DFT results

Calculations on a substitutional arsenic impurity at the zirconium site in TaZrN$_{3}$ (space group #62) with the study of a defect (r2SCAN, against HSE06's band edges) yield a defect formation energy at mid-gap under the most favorable growth conditions of 4.11 eV and a defect formation energy at mid-gap on the lowest-energy site under the most favorable growth conditions of 4.11 eV.
With DFT (r2SCAN), we obtain for the (001) surface of TmMg7 (space group Cmcm) (remark: on (001), with the saddle 0.14 eV below the gas) a dissociative adsorption barrier of gas-phase H$_{2}$ (r2SCAN) of 0 eV.
Calculations on Ti$_{3}$CaSr$_{2}$O$_{9}$ (space group #123) with DFT (r2SCAN) yield a magnetization M of 0.00 μB per atom.
With r2SCAN+D4, we obtain for bismuth arsenide (space group #160) a ΔH$_{f}$ of -0.04 eV per atom.